We ran HISS on a Si vacancy with 3 N in place of 3 C beside it near the interface of SiO2 on the polar faces of 4H-SiC (3.2 Å into the 4H-SiC from interface 1, the Si face, (0001), of 4H-SiC against SiO2) (remark: one site in one model; shallow levels aren't counted) and found that its stable charge with the Fermi level at the VBM of 4H-SiC is 0.00 e and its stable charge with the Fermi level at the CBM of 4H-SiC is -1 e.